According to PET-MAD-S 1.6 (machine-learned potential), InAsF4 (space group Cmmm) has a formation enthalpy of -1.87 eV atom⁻¹. At the PBEsol level, CsAg3O2 (space group P-3m1) (remark: doubtful: it includes the strain energy of another functional's geometry) shows a formation enthalpy of -0.40 eV atom⁻¹. At the MACE-MPA-0 (machine-learned potential) level, HfTi4V2N7 (hafnium titanium vanadium nitride) (space group R3m) shows a formation enthalpy of -1.55 eV atom⁻¹. According to LAK, beta1-Ni3Si has a formation enthalpy of -0.32 eV atom⁻¹. In experiments on it, the formation enthalpy is -149.1 kJ/mol (298 K). According to PET-OMat-S (machine-learned potential), In2Al3PSb4 (space group R3m) has a formation enthalpy of -0.14 eV atom⁻¹. According to LDA, 1T-TaTe2 (space group P-3m1) (remark: doubtful: it includes the strain energy of another functional's geometry) has a formation enthalpy of -0.33 eV atom⁻¹. At the LDA level, BaPd2As2 (barium palladium arsenide) (space group P4/mmm) (remark: doubtful: it includes the strain energy of another functional's geometry) shows a formation enthalpy of -0.76 eV atom⁻¹. According to PBE+D3(BJ), VSnS2Se2 (space group P-3m1) has a formation enthalpy of -0.56 eV atom⁻¹. At the PBE level, intermetallic NiCuSn2 (space group P-3m1) (remark: doubtful: it includes the strain energy of another functional's geometry) shows a formation enthalpy of -0.12 eV atom⁻¹. At the MACE-MPA-0 (machine-learned potential) level, GeHf3O8 (space group Pmmm) shows a formation enthalpy of -3.16 eV atom⁻¹. At the r2SCAN level, Ba2ZrSnO6 (barium zirconium tin oxide) (space group P4/mmm) shows a formation enthalpy of -3.09 eV atom⁻¹. At the PW91 level, In6PAs5 (space group P3m1) (remark: doubtful: it includes the strain energy of another functional's geometry) shows a formation enthalpy of -0.24 eV atom⁻¹.